{"compound": "C12H9BrCl2N2O4", "space_group": "#2", "method": "r2SCAN+rVV10 shifted to the HSE06 gap", "threshold energy for direct absorption of 1 per micrometer [eV]": 4.08, "calculated energy difference ΔE (absorption onset minus band gap) [eV]": 0.00, "threshold energy for direct absorption of 10 per micrometer [eV]": 4.18, "absorption coefficient at 589 nm from direct transitions [per μm]": 0.00, "ideal solar cell efficiency for a 0.5 μm thick absorber with direct absorption only [%]": 0.0}
{"compound": "La2YPd2AgIn3", "space_group": "#38", "method": "r²SCAN", "ε_2^inter(3 eV)": 12, "ε_2^inter(5 eV)": 6.3}
{"compound": "YAg2F6", "space_group": "#12", "method": "r²SCAN", "silver electric field gradient (V_zz) [×10²¹ V/m²]": -8.59, "Ag-site field-gradient asymmetry parameter": 0.71, "yttrium electric field gradient (V_zz) [×10²¹ V/m²]": -4.59, "Y-site field-gradient asymmetry parameter": 0.05}
{"compound": "Ba3GaO4F", "space_group": "#140", "method": "HSE06", "calculated minimum direct energy gap [eV]": 5.77, "calculated SOC-corrected band gap [eV]": 5.67}
{"compound": "Ti2Mo", "space_group": "#62", "method": "r²SCAN", "resistivity–mean free path product along the worst axis [×10⁻¹⁶ Ω m²]": 15.7}
{"compound": "YMgPdGa", "space_group": "F-43m", "method": "r²SCAN", "volume-specific absorption cross-section σ_abs/V of a small sphere in H₂O (400–700 nm) [μm²/μm³]": 22, "volume-specific absorption cross-section σ_abs/V of a small sphere in H₂O (700–1350 nm) [μm²/μm³]": 5.8}
{"compound": "ordered Cs0.5Na0.5TlI2", "space_group": "#10", "method": "r2SCAN+rVV10", "E_f [eV atom⁻¹]": -1.11}
{"compound": "Ce3Rh2Ge2", "space_group": "#57", "method": "r²SCAN", "Ce-5d N(E_F) per eV per Ce atom": 0.46, "Ce-4f N(E_F) per eV per Ce atom": 1.58, "Rh-4d N(E_F) per eV per Rh atom": 0.27, "Ge-4s N(E_F) per eV per Ge atom": 0.011, "Ge-4p N(E_F) per eV per Ge atom": 0.25}
{"compound": "Cs2PbO3", "space_group": "#63", "method": "r²SCAN", "n-type DOS effective mass [m0]": 0.53, "N_C (300 K) [cm^-3]": 9.8e+18, "E_CB2 − E_CB1 [eV]": 1.66, "hole mass [m0]": 6.7, "density of states effective mass of holes [m0]": 9.9, "valence band effective density of states N_v at 300 K [cm^-3]": 7.9e+20}
{"compound": "CuSn(NH3)2(OH)6", "space_group": "P-1", "method": "r2SCAN+rVV10", "elastic stiffness C45 [GPa]": 1.6, "elastic stiffness C46 [GPa]": 1.9, "elastic stiffness C56 [GPa]": -1.8}
{"compound": "CaSnO3", "space_group": "#74", "method": "r²SCAN", "E_f [eV atom⁻¹]": -2.47}
{"compound": "Zr3Pt3ZnIn2", "space_group": "#38", "method": "r²SCAN", "bare intraband plasma frequency ħω_p [eV]": 3.08, "minimum unscreened ħω_p over polarizations [eV]": 1.06, "lowest plasmon energy ħω_pl [eV]": 13.14, "opaque-surface solar absorptance α_sol [%]": 46, "daylight transmittance of a 10 nm film [%]": 17, "hyperbolic bandwidth [eV]": 0.45}
{"compound": "BaInSi", "space_group": "#74", "method": "r²SCAN", "3p-projected electron count per Si site in the occupied bands": 3.3, "E_F-referenced center of mass of the occupied Si 3p partial DOS [eV]": -2.98}
{"compound": "Rb2Y2PtO6", "space_group": "C2/m", "method": "r²SCAN", "E_f [eV atom⁻¹]": -2.33}
{"compound": "C5H3N3OS", "space_group": "#15", "method": "r2SCAN+rVV10", "energy above the convex hull [meV per atom]": 389, "atomisation energy per atom [eV atom⁻¹]": 4.99, "ρ [g/cm³]": 1.67}
{"compound": "HfAg4", "space_group": "#87", "method": "r²SCAN", "DOS at E_F [per eV per atom]": 0.23}